Calculated properties

1. ZrTi6Ge4(0001) surface in R-3m, thickness t = 14.0 Å: HSE12s electron work function 4.6 eV
2. Pb3SeTe2(0 0 1) surface in Immm, thickness t = 20.1 Å: LAK surface energy per unit area 0.3 J/m^2
3. Sc2HfPd3Ge3 in Amm2, (010) surface, 5.8 Å film: DFT (PBEsol) electron work function 3.6 eV
4. HfAuIn(0 0 1) surface in Cmcm, thickness t = 8.4 Å: mBEEF computed band-gap energy 0.0 eV
5. YFeF6 in Fm-3m: DFT-LDA (remark: doubtful: it includes the strain energy of another functional's geometry) enthalpy of formation -3.3 eV per atom
6. Ba5SrS3I6 in Cm: HSE06+D3 average bond length from Sr to its 6 closest atoms 3.196 Å, average bond length from Ba to its 6 closest atoms 3.319 Å
7. GaAl2N2As in P1, neutral Al vacancy (next to 1 N), 24-atom simulation cell: HSE06 hybrid DFT D(E) averaged from about 0.4 eV below to about 0.4 eV above E_F 0.115 states/eV per atom
8. La2Rh3Ge(10-10) surface in P6_3/mmc, thickness t = 4.9 Å: rev-vdW-DF2 D(E) averaged from about 0.2 eV below to about 0.2 eV above E_F 1.038 states/eV per atom
9. LiZnPO4(1 0 0) surface in I-4, thickness t = 7.1 Å: DFT (PBEsol) ionization potential (IP) 7.7 eV
10. CaZrO3 in Cmcm, (010) surface, 10.3 Å film: DFT (PBEsol) ionization potential (IP) 3.2 eV
11. Ca2Pt4GaSi3 in C222, Al dopant on a Si site (5-fold site), site fraction 1/9: optPBE-vdW D(E) averaged from about 0.4 eV below to about 0.4 eV above E_F 0.471 states/eV per atom
12. La6P3As2Bi in P-1, neutral As vacancy, 36-atom simulation cell: r2SCAN+D3(BJ) (remark: doubtful: the moment doesn't fit the electron count, so bands are partly filled on this k-mesh) net magnetic moment of the simulation cell (spin only) 1.172 Bohr magnetons, maximum atom-resolved spin moment 0.039 Bohr magnetons
13. Co2FeSi in Fm-3m, In substituting for Co, 1 in 16: GAM D(E) averaged from about 0.4 eV below to about 0.4 eV above E_F 0.760 states/eV per atom, spin polarization near the Fermi level -60.04 %, net magnetic moment of the simulation cell (spin only) 44.68 Bohr magnetons, maximum atom-resolved spin moment 2.979 Bohr magnetons
14. Pd5Ni2 in I4/mmm, Li dopant on a Ni site, site fraction 1/10: r2SCAN meta-GGA (remark: doubtful: it includes the strain energy of another functional's geometry) substitution energy -0.4 eV
15. YbFe4Ge2(1 0 0) surface in P4_2/mnm, thickness t = 3.5 Å: DFT (PBEsol) (remark: doubtful: the average over energy may be far from the value at the Fermi level itself, and can even change the other way) D(E) averaged from about 0.2 eV below to about 0.2 eV above E_F 1.299 states/eV per atom
16. In3As2Sb in P6_3mc, Si dopant on an As site (site 1 of 2), site fraction 1/12: SevenNet-0 (machine-learned potential) substitution energy 0.9 eV